DFT results

1. low-cristobalite SiO$_2$(101) carrying 4.9 single silanol (≡Si–OH) sites per nm², etch step (*O)3Si(CH3) + HCl(g) → (*O)2SiCl(CH3) + *OH (HCl breaking the Si-O back bond), computational cell spanning 1.63 nm² in the surface plane: RPBE//r²SCAN+rVV10 (remark: r2SCAN+rVV10 missed its lab check on barriers) E$_a$ (from the adsorbed state) 1.89 eV, E$_{TS}$ (relative to separated reactants) 1.79 eV, activation energy of the reverse reaction 1.19 eV